Simulation summary

r2SCAN, against HSE06's band edges gives P on S's site in Zn3BeAlAsS4 (space group C2) a classical carrier capture barrier ΔE_b of 4.14 eV and an E_peak of the acceptor emission of 2.17 eV.
r2SCAN+rVV10, against HSE06's band edges predicts that a magnesium atom occupying a scandium lattice site in BiSc4IrSb4I30 (space group P1) has a classical carrier capture barrier ΔE_b of 3.34 eV and an E_peak of the acceptor emission of 1.82 eV.
r2SCAN, against HSE06's band edges predicts that a nitrogen atom occupying an oxygen lattice site in ordered Hf0.5Zr0.5O2 (space group P2_1) has a classical carrier capture barrier ΔE_b of 1.42 eV and an E_peak of the acceptor emission of 2.46 eV.
r2SCAN+rVV10, against HSE06's band edges gives C on N's site in HfZrN2IBr (space group P2) a classical carrier capture barrier ΔE_b of 3.50 eV and an E_peak of the acceptor emission of 1.96 eV.